Task: estimate the r²SCAN result for the (101) surface of VRh in P4/mmm (6.5 Å film).
Answer: density of states within about 0.2 eV of the Fermi level 1.131 states/eV per atom

Task: estimate the HSE result for a neutral Zr vacancy (next to 12 Co and 4 Zr) in Zr3Co8Ni in Cm (36-atom cell).
Answer: density of states within about 0.4 eV of the Fermi level 0.417 states/eV per atom, spin polarisation near the Fermi level 2.58 %, net spin moment of the cell 38.11 μB and largest spin moment on one atom 2.075 μB

Task: estimate the r2SCAN+D3(BJ)-ATM result for the V$_{Pd}^{×}$ defect in Zn$_9$PdRh$_2$ in #123 (48-atom host supercell, chemical potentials taken from the elemental phases).
Answer: formation energy 1.4 eV

Q: What does HSE give for RuTi$_3$Zr$_2$N$_6$ in #12 (remark: doubtful: it includes the strain energy of another functional's geometry)?
A: The formation energy is -1.4 eV per atom.

Q: What does GGA-PBEsol give for the V$_{S}^{×}$ defect (site 2 of 3) in a sheet of Sb$_2$S$_3$ (30-atom simulation cell)?
A: The ionization energy is 4.8 eV.

Experiment gives undoped SnSe (orthorhombic, Pnma) a band gap of 0.9 eV.
Task: estimate the r²SCAN result for the Cl$_{Se}$ defect in orthorhombic SnSe in #62 (6.25% Cl-doped).
Answer: calculated widest gap near the Fermi level 0.544 eV and calculated gap between filled and empty levels 0.000 eV

Q: What does GGA-PBEsol give for PrCoGe in P4/nmm?
A: The formation energy is -0.6 eV per atom.

Q: What does HSE give for a nanosheet of Ge$_2$AlTaO$_6$ in #146 (1L nanosheet)?
A: The calculated smallest direct gap is 4.395 eV.

Q: What does MACE-MPA-0 (machine-learned potential) give for NiPdGe$_2$(010) surface in #11 (3.5 Å thick film)?
A: The surface energy is 0.9 J/m².

Q: What does r2SCAN0 give for Pb3SnS4 in Pm?
A: The calculated widest gap near the Fermi level is 1.255 eV and the calculated gap between filled and empty levels is 1.255 eV.

Q: What does optB88-vdW give for YInSe2S in Cm?
A: The hole mass (harmonic mean over directions) is 0.543 m_e.

Q: What does HLE17 give for I substituting for Te (4-fold site) in CsAlTe2 in C2 (1 in 16)?
A: The net spin moment of the cell is 1 μB and the largest spin moment on one atom is 0.235 μB.

Q: What does r2SCAN0 give for the Na$_{Cu}$ defect in stannite ZnCu$_2$GeSe$_4$ (1 of 8 replaced)?
A: The calculated gap between filled and empty levels is 1.904 eV.

Task: estimate the r²SCAN result for a neutral Sb vacancy (site 2 of 2) in In7P2As2Sb3 in I-4m2 (28-atom cell, from the pure elements).
Answer: formation energy 2.5 eV

Task: estimate the r²SCAN result for MoMg$_3$N$_3$(001) surface in #63 (8.9 Å thick film).
Answer: mean distance to the nearest neighbour 2.008 Å, distance between the film's outermost nuclei 6.904 Å and shortest distance between two atoms 1.851 Å

Q: What does HISS give for NiMnSc$_2$O$_6$(010) surface in #14 (8.0 Å thick film) (remark: not the ground state)?
A: The electron affinity is 4.4 eV.

Q: What does HSE give for Ir$_2$Ru$_3$Sc$_6$ in #71?
A: The calculated band gap is 0.0 eV.

Q: What does MS0 give for In$_7$Ir$_2$Ca(100) surface in #139 (9.1 Å thick film)?
A: The work function is 4.1 eV.

Task: estimate the r²SCAN result for Ga$_2$Ni$_2$ScLa(10$\bar{1}$0) surface in #164 (11.0 Å thick film).
Answer: mean distance to the nearest neighbour 2.568 Å, distance between the film's outermost nuclei 9.869 Å and shortest distance between two atoms 2.324 Å

Task: estimate the HSE result for Al$_2$Cu$_2$Ca(100) surface in #139 (4.1 Å thick film).
Answer: work function 3.4 eV

Q: What does r²SCAN give for a (100) film of MnCoSn4 (about 10 Å thick) (remark: doubtful)?
A: The work function is 4.2 eV.

Task: estimate the MS1 result for PbAgPr in #186 (remark: not the ground state).
Answer: density of states within about 0.2 eV of the Fermi level 2.268 states/eV per atom, spin polarisation near the Fermi level 82.63 % and largest spin moment on one atom 2.187 μB

Q: What does r²SCAN give for La$_6$CN$_2$(110) surface in #2 (12.4 Å thick film) (remark: doubtful: it includes the strain energy of another functional's geometry)?
A: The surface energy is 0.8 J/m².

Q: What does mBJ give for ScSi$_2$TaO$_8$ in #119?
A: The hole mass (harmonic mean over directions) is 2.815 m_e.